Within RPBE on r2SCAN geometries, one impact of a neutral 25 eV Xe atom on clean Si(100)-p(2×2) (buckled dimers) + 10.2 Cl/nm² (0° incidence (along the normal), aimed 0.1 Å from the top Si atom, passing an Cl 1.0 Å above the top at 1.85 Å and an Si at the top at 0.10 Å, slab temperature 0 K, at the time the force on the projectile peaks) (remark: not checked against measurements; one trajectory, not a mean) is found to have an E_pot relative to the resting slab plus the isolated projectile of 10.23 eV.